Within DD-r2SCANH, Ag2VPO6 (C2/m) (+2% biaxial strain in the (010) plane, other dimensions held) is found to have a computed Eg (direct) of 4.133 eV.
Within HISS, Cu2ZnSiSe2Te2 (Fmm2) (+2% uniaxial strain along [001], other dimensions held) is found to have a computed Eg (direct) of 1.371 eV, an energy difference ΔE with respect to the unstrained lattice of 2.512 meV atom⁻¹ and a uniaxial stress (+ tensile, − compressive) of 1.665 GPa.
MgZr2O5 (Cmcm, no. 63) was studied in HLE17, where its computed Eg (direct) equals 4.737 eV.
Within HSEsol, delafossite YCuO2 (R-3m, no. 166) (+1.5% shear, axes [11-20] and [1-100]) is found to have a computed Eg (direct) of 3.998 eV.